Calculated properties

Calculations on CoYGe2 in Cmcm, No. 63 ((011) top surface, current in that plane and perpendicular to [100], single crystal with fully diffuse surfaces) with r2SCAN + a Boltzmann size-effect model (remark: not checked against measurements; its bulk resistivity comes from a calculation that missed its lab check) yield a ρ(295 K) of a square wire, w = h = 5 nm of 155 μΩ-cm, a ρ(295 K) of a square wire, w = h = 10 nm of 102 μΩ-cm and a ρ(295 K) of a square wire, w = h = 20 nm of 76.9 μΩ-cm.